First-principles data

r2SCAN+rVV10 run on OH-terminated amorphous Ta2O5 (4.7 OH nm⁻²), surface O atom (bonded to 2 Ta, and to Hf of the adsorbate; 1.9 Å below the adsorbate-free surface's top heavy atom) beside reacted Hf(NMe2)4 (turned into C8H26HfN4 (with H2 from the slab, on O)), adsorbate coverage of 0.79 per nm² (remark: one small patch, and a learned potential made the glass; the surface is metastable, as it has a lower form; other products may be lower) finished: shortest O-Ta bond distance = 2.00 angstrom, longest O–Ta bond length = 2.17 angstrom, distance from surface O to the bonded Hf atom of the adsorbate = 2.08 angstrom